DFT results

Crystal  Space group  Case  Theory  Remark  Result
W2GeSi3  Amm2, No. 38  (0 1 0) slab, 4.6 Å thick layer  PBEsol  doubtful  density of states within about 0.2 eV of the Fermi level 0.790 states/eV per atom
PdPb2  I4/mcm, No. 140  (1 0 1) slab, 11.1 Å thick layer  r2SCAN  -  density of states within about 0.2 eV of the Fermi level 0.446 states/eV per atom
SiC  P6_3/mmc, No. 194  -  LDA  -  density of states within about 0.2 eV of the Fermi level 0.107 states/eV per atom
LaCu2  P6/mmm, No. 191  (10-11) slab, 7.9 Å thick layer  AM05  -  density of states within about 0.2 eV of the Fermi level 0.797 states/eV per atom
NiGe  -  (100)-oriented film, thickness of about 8 Å, with substitution of the outermost Ge by Si  PBEsol  doubtful  density of states within about 0.2 eV of the Fermi level 0.584 states/eV per atom
ZrTi2N2O  I4mm, No. 107  (1 1 0) slab, 8.7 Å thick layer  r2SCAN  -  density of states within about 0.2 eV of the Fermi level 0.495 states/eV per atom
WC-type MoN  P-6m2  -  PBE  -  density of states within about 0.2 eV of the Fermi level 0.556 states/eV per atom; mean Fermi velocity 6.167 10⁵ m/s
FeTaN2  P-6m2, No. 187  (11-20) slab, 5.9 Å thick layer  PBE  -  density of states within about 0.2 eV of the Fermi level 0.696 states/eV per atom; spin polarisation near the Fermi level -82.02 %; largest spin moment on one atom 2.115 μB